zinc indate (ZnIn₂O₄) (I4/mmm) by AM05 (remark: doubtful: it includes the strain energy of another functional's geometry) -> energy of formation -1.09 eV/atom
Ga3PAs2 (I-4m2) by GGA-PBE (remark: doubtful) -> mean electronic relative permittivity 14.61, long-wavelength refractive index (mean over directions) 3.822